Q: What does transition-state theory on r2SCAN+rVV10 give for the reaction O-H* + Ru(EtCp)2 → O-Ru(EtCp)* + EtCpH (Ru(EtCp)2 = bis(ethylcyclopentadienyl)ruthenium) on a-Al2O3 slab with 7.2 surface OH per nm² (supercell area 1.11 nm², p_gas = 10 Pa) (remark: this method missed its lab check on sticking probabilities; includes a surface proton's move; one patch of a glass that a learned potential made; the slab has a lower form)?
A: The common logarithm of the net per-site reaction rate in s⁻¹ at 150 °C, competition from other reactions ignored is -13.5, the common logarithm of the net per-site reaction rate in s⁻¹ at 250 °C, competition from other reactions ignored is -11.3, the common logarithm of the net per-site reaction rate in s⁻¹ at 350 °C, competition from other reactions ignored is -9.8 and the common logarithm of the net per-site reaction rate in s⁻¹ at 450 °C, competition from other reactions ignored is -8.8.

Q: What does transition-state theory on optB88-vdW//r2SCAN+rVV10 give for the reaction RuCp2 → C10H9Ru* + H* (by C-H scission; RuCp2 = bis(cyclopentadienyl)ruthenium) at a full inhibitor layer of bis(dimethylamino)dimethylsilane (bound by SiMe2(NMe2)2 → SiC6H17N2* + ½ H2; 1.9 per nm²) on clean Ru(0001) surface (supercell area 1.57 nm², p_gas = 10 Pa) (remark: not checked against measurements; an unconfirmed saddle; assumes that the H is carried off; the inhibitors move aside, over an unknown barrier; with estimated vibrations)?
A: The common logarithm of the net per-site reaction rate in s⁻¹ at 150 °C, competition from other reactions ignored is -7.2, the common logarithm of the net per-site reaction rate in s⁻¹ at 250 °C, competition from other reactions ignored is -5.9 and the common logarithm of the net per-site reaction rate in s⁻¹ at 350 °C, competition from other reactions ignored is -5.0.

Q: What does transition-state theory on HSE06-D3(BJ)//r2SCAN+rVV10 give for the reaction N-[C4H8O]* + Mo(NtBu)2(NMe2)2 → N-Mo(NtBu)2(NMe2)* + [C4H8O]NMe2* (Mo(NtBu)2(NMe2)2 = bis(tert-butylimido)bis(dimethylamido)molybdenum) at a full inhibitor layer of butanal (bound by butanal → C4H8O*; 0.9 per nm²) on a-Si3N4 with 4.3 NH2/nm² and 4.3 NH/nm² (supercell area 1.16 nm², p_gas = 10 Pa) (remark: not checked against measurements; crowded by its periodic images; from a constrained structure, not a true saddle; its edge-sharing tetrahedra may be unusually reactive; one patch of a glass that a learned potential made; the final products' energy is unknown; the slab has a lower form; with estimated vibrations)?
A: The common logarithm of the net per-site reaction rate in s⁻¹ at 150 °C, competition from other reactions ignored is -55.7, the common logarithm of the net per-site reaction rate in s⁻¹ at 250 °C, competition from other reactions ignored is -45.9 and the common logarithm of the net per-site reaction rate in s⁻¹ at 350 °C, competition from other reactions ignored is -39.2.

Task: estimate the transition-state theory on optB88-vdW//r2SCAN+rVV10 result for the reaction O-H* + MoO2Cl2 → O-MoO2Cl* + HCl at a full inhibitor layer of trimethoxy(phenyl)silane (bound by SiPh(OMe)3 + H* → SiC8H11O2* + CH4O; 2.1 per nm²), less one molecule per cell, on a-SiO2 slab with 4.1 surface OH per nm² (supercell area 1.45 nm², p_gas = 10 Pa) (remark: not checked against measurements; one patch of a glass that a learned potential made; the reference layer relaxed to a lower form; the slab has a lower form; with estimated vibrations).
Answer: common logarithm of the net per-site reaction rate in s⁻¹ at 250 °C, competition from other reactions ignored 1.5, common logarithm of the net per-site reaction rate in s⁻¹ at 400 °C, competition from other reactions ignored 1.0 and common logarithm of the net per-site reaction rate in s⁻¹ at 550 °C, competition from other reactions ignored 0.8

Task: estimate the transition-state theory on r2SCAN+rVV10 result for the reaction aniline → C6H6N* + H* (by C-H scission, on the surface's metal atoms) on bare TiN(100) (1.16 nm² cell, gas at 10 Pa) (remark: this method missed its lab check on sticking probabilities; assumes that the H is carried off).
Answer: common logarithm of the net per-site reaction rate in s⁻¹ at 150 °C, competition from other reactions ignored -3.1, common logarithm of the net per-site reaction rate in s⁻¹ at 250 °C, competition from other reactions ignored -1.4, common logarithm of the net per-site reaction rate in s⁻¹ at 350 °C, competition from other reactions ignored -1.3 and common logarithm of the net per-site reaction rate in s⁻¹ at 450 °C, competition from other reactions ignored -1.2

Task: estimate the transition-state theory on rev-vdW-DF2//r2SCAN+rVV10 result for the reaction O-H* + HfCp2Cl2 → O-Hf(C5H5)2Cl* + HCl (HfCp2Cl2 = dichlorobis(cyclopentadienyl)hafnium) at a full inhibitor layer of butanethiol (bound by BuSH + OH* → C4H9S* + H2O; 3.3 per nm²) on a-HfO2 slab with 6.7 surface OH per nm² (supercell area 1.19 nm², p_gas = 10 Pa) (remark: not checked against measurements; a surface atom is drawn up, over an unknown barrier; from a constrained structure, not a true saddle; one patch of a glass that a learned potential made; the products lie above the transition state; the top may be a constrained point on the way into the layer; with estimated vibrations).
Answer: common logarithm of the net per-site reaction rate in s⁻¹ at 150 °C, competition from other reactions ignored -15.0, common logarithm of the net per-site reaction rate in s⁻¹ at 250 °C, competition from other reactions ignored -12.6 and common logarithm of the net per-site reaction rate in s⁻¹ at 350 °C, competition from other reactions ignored -11.0